{"compound": "rhombohedral YPt4GaAl2", "space_group": "R-3m, no. 166", "system": "Pb on the Ga site (Pb_Ga), 1/4 substitution", "method": "GGA-PBEsol", "DOS near EF (about ±0.4 eV) [states/eV per atom]": 0.283}
{"compound": "monoclinic Ag4Ga3", "space_group": "Cm, no. 8", "method": "HSE", "DOS near EF (about ±0.4 eV) [states/eV per atom]": 0.256}